Al1 Co1 Ni1 Pd3 [P-6m2, hexagonal] by PET-OMat-S (machine-learned potential) → volume 14 Å³/atom
Bi1 C3 Ti4 [R-3m, rhombohedral] by PET-OMAD-S (machine-learned potential) → volume 13 Å³/atom
Re1 S1 Te1 [F-43m, cubic], biaxial ε∥ = +3%, (111) plane by revM06 (remark: doubtful: the step to a band edge, which was taken from another method's bands, may not hold here) → computed smallest direct gap 1.983 eV
SnCu3O4 [Fmm2] by GGA-PBEsol → lattice constant a 6.561 Å, lattice constant b 6.564 Å, lattice constant c 9.311 Å, density 6.184 g/cm³, mean distance to the nearest neighbour 2.011 Å